First-principles data

compound; system; theory; remark; transition-state energy relative to that on the clean surface, both referenced to the gas phase [eV]
the reaction Ir(C2H4)2(acac)* → Ir(C2H4)(acac)* + C2H4* on Ir(211) precovered with 2.2 Si per nm²; 1.82 nm² cell, acac: acetylacetonate; RPBE//rev-vdW-DF2; "only an estimate, as no saddle converged; the clean surface's value is doubtful; it binds differently on the clean surface"; 0.31
elementary step CH3CH2I(ad) → C2H5(ad) + I(ad) on acac-modified Mo(110) (ligand density 2.3 nm⁻²); 1.75 nm² cell, acac: acetylacetonate; optB88-vdW//rev-vdW-DF2; "the same calculation in rev-vdW-DF2 missed its lab check on clean surfaces' barriers; the layer has a lower arrangement that the search missed; the clean surface's cell may differ in width"; 0.78